{"compound": "zinc-blende GaN", "space_group": "F-43m", "system": "Mn substituting for Ga, 1 in 16", "method": "WC", "net μ_spin per cell [μ_B]": 4, "maximum local spin moment [μ_B]": 3.634}
{"compound": "Ni3Au", "space_group": "I4/mmm", "method": "GGA-PBEsol", "net μ_spin per cell [μ_B]": 8.196, "maximum local spin moment [μ_B]": 0.551}
{"compound": "CrH6K2Na", "space_group": "Fm-3m", "system": "neutral chromium self-interstitial, supercell of 30 atoms", "method": "TASK", "remark": "doubtful: the cell, or its vacuum, may be too small for this result", "net μ_spin per cell [μ_B]": 14.99}
{"compound": "CsCl-type CoSi", "space_group": "Pm-3m", "system": "In substituting for Co, 12.5% In", "method": "WC", "remark": "doubtful", "net μ_spin per cell [μ_B]": 0.000}
{"compound": "AlFO4Se", "space_group": "P-1", "system": "neutral aluminum-on-selenium antisite defect, supercell of 28 atoms", "method": "GGA-PBEsol", "net μ_spin per cell [μ_B]": 3, "maximum local spin moment [μ_B]": 0.741}
{"compound": "I6K2LaRb", "space_group": "R3", "system": "neutral iodine-site vacancy (site 2 of 2), supercell of 30 atoms", "method": "r²SCAN", "net μ_spin per cell [μ_B]": 1, "maximum local spin moment [μ_B]": 0.295}
{"compound": "InGa2AlSe4", "space_group": "P3m1", "system": "Hg substituting for Al (next to 1 In and 3 Se), 1 in 6", "method": "r2SCAN+rVV10", "remark": "doubtful", "net μ_spin per cell [μ_B]": 0.125, "maximum local spin moment [μ_B]": 0.011}
{"compound": "Cu2Se4SiZn", "space_group": "I-42m", "system": "indium on the zinc site, 1 of 4 replaced", "method": "r²SCAN", "remark": "doubtful", "net μ_spin per cell [μ_B]": 0.183, "maximum local spin moment [μ_B]": 0.047}
{"compound": "HfNi3Pt4", "space_group": "C2/m", "method": "r²SCAN", "remark": "doubtful", "net μ_spin per cell [μ_B]": 10.99}
{"compound": "In2P2Ra", "space_group": "P63/mmc", "system": "neutral phosphorus self-interstitial, supercell of 30 atoms", "method": "LAK", "net μ_spin per cell [μ_B]": 1, "maximum local spin moment [μ_B]": 0.237}
{"compound": "In6GaAlN8", "space_group": "Cm", "system": "neutral In vacancy (site 2 of 6), 32-atom cell", "method": "LDA", "net μ_spin per cell [μ_B]": 2.991, "maximum local spin moment [μ_B]": 0.768}
{"compound": "AsGa7P3Sb3", "space_group": "P1", "system": "neutral gallium-site vacancy (site 2 of 7), supercell of 42 atoms", "method": "r2SCAN+D4", "remark": "doubtful", "net μ_spin per cell [μ_B]": 0.375, "maximum local spin moment [μ_B]": 0.033}
{"compound": "AsCs2PSr2", "space_group": "P4mm", "system": "neutral strontium-site vacancy, supercell of 24 atoms", "method": "PBEsol+SOC", "net μ_spin per cell [μ_B]": 1.952, "maximum local spin moment [μ_B]": 0.160, "maximum absolute local orbital moment [μ_B]": 0.020}
{"compound": "MgO8Sn3Zn4", "space_group": "Pm", "system": "fluorine on the oxygen site (site 8 of 8), 1 of 16 replaced", "method": "r²SCAN", "net μ_spin per cell [μ_B]": 0.999, "maximum local spin moment [μ_B]": 0.043}
{"compound": "CCrN3Ti3", "space_group": "R3m", "system": "tin on the titanium site (site 1 of 3), 8.33% Sn substitution", "method": "HSEsol", "net μ_spin per cell [μ_B]": 9.017, "maximum local spin moment [μ_B]": 2.423}
{"compound": "β-Ga2O3", "space_group": "C2/m", "system": "Cu substituting for Ga (4-fold site), 1 in 12", "method": "r²SCAN", "net μ_spin per cell [μ_B]": 2, "maximum local spin moment [μ_B]": 0.970}
{"compound": "Al3GaN4", "space_group": "Cc", "system": "zinc on the gallium site, 1 of 4 replaced", "method": "r²SCAN", "net μ_spin per cell [μ_B]": 1, "maximum local spin moment [μ_B]": 0.248}
{"compound": "ferroelectric RDP (H2O4PRb)", "system": "neutral hydrogen-site vacancy, supercell of 32 atoms", "method": "SCAN", "net μ_spin per cell [μ_B]": 1, "maximum local spin moment [μ_B]": 0.516}
{"compound": "Se2Te4W3", "space_group": "P-6m2", "system": "neutral tungsten-site vacancy (next to 6 Se), supercell of 36 atoms", "method": "r2SCAN+rVV10", "remark": "doubtful: the moment doesn't fit the electron count, so bands are partly filled on this k-mesh", "net μ_spin per cell [μ_B]": 1.826, "maximum local spin moment [μ_B]": 0.280}
{"compound": "C40 CrSi2", "space_group": "P6222", "system": "neutral silicon-site vacancy, supercell of 27 atoms", "method": "WC", "remark": "doubtful: the moment doesn't fit the electron count, so bands are partly filled on this k-mesh", "net μ_spin per cell [μ_B]": 1.674, "maximum local spin moment [μ_B]": 0.524}
{"compound": "GaInN3Sc", "space_group": "Cc", "system": "cadmium on the scandium site, 1 of 6 replaced", "method": "r2SCAN+D3(BJ)", "net μ_spin per cell [μ_B]": 1, "maximum local spin moment [μ_B]": 0.219}
{"compound": "Cl4Cs2Mn", "space_group": "C2/m", "system": "bismuth on the manganese site, 1 of 4 replaced", "method": "r²SCAN", "net μ_spin per cell [μ_B]": 4.001, "maximum local spin moment [μ_B]": 4.518}
{"compound": "IrSF", "system": "Ni substituting for Ir in a sheet, 1 in 12", "method": "GGA-PBEsol", "net μ_spin per cell [μ_B]": 1, "maximum local spin moment [μ_B]": 0.650}
{"compound": "wolframite-type O4ScTa", "space_group": "P2/c", "system": "arsenic on the oxygen site (next to 2 Sc and 1 Ta), 1 of 16 replaced", "method": "r²SCAN", "net μ_spin per cell [μ_B]": 1, "maximum local spin moment [μ_B]": 0.405}
{"compound": "S2Si", "system": "gallium on the silicon site in a sheet, 4.17% Ga substitution", "method": "r²SCAN", "net μ_spin per cell [μ_B]": 1, "maximum local spin moment [μ_B]": 0.134}
{"compound": "ZnGa2S4", "space_group": "P-42m", "system": "Ag substituting for Zn, 1 in 4", "method": "r²SCAN", "net μ_spin per cell [μ_B]": 1, "maximum local spin moment [μ_B]": 0.144}
{"compound": "CsLiMnTe2", "space_group": "I-4m2", "system": "gallium on the manganese site, 1 of 5 replaced", "method": "MS0", "remark": "not the ground state", "net μ_spin per cell [μ_B]": 19, "maximum local spin moment [μ_B]": 4.384}
{"compound": "ScPt2Zn3", "space_group": "P6/mmm", "system": "Ti substituting for Sc, 1 in 6", "method": "HSE", "remark": "doubtful", "net μ_spin per cell [μ_B]": 0.647}
{"compound": "Cd3Hg3S5Te", "space_group": "P3m1", "system": "gallium on the mercury site (site 3 of 3), 1 of 9 replaced", "method": "HSE", "remark": "doubtful", "net μ_spin per cell [μ_B]": 0.000, "maximum local spin moment [μ_B]": 0.000}
{"compound": "BCuS2", "space_group": "I-42d", "system": "iron on the copper site, 1 of 8 replaced", "method": "r²SCAN", "net μ_spin per cell [μ_B]": 3, "maximum local spin moment [μ_B]": 2.650}
{"compound": "beta-MnO2", "space_group": "P42/mnm", "system": "neutral O vacancy, 24-atom cell", "method": "HSE", "net μ_spin per cell [μ_B]": 0.000, "maximum local spin moment [μ_B]": 3.091}
{"compound": "BiBrSe", "system": "neutral bismuth-site vacancy in a sheet, supercell of 36 atoms", "method": "mBEEF", "net μ_spin per cell [μ_B]": 3, "maximum local spin moment [μ_B]": 0.498}